Computed values

According to r2SCAN meta-GGA, hexagonal Ti₄ZnN₃ in P6₃/mmc, No. 194 has a volume per atom of 11 Å^3/atom.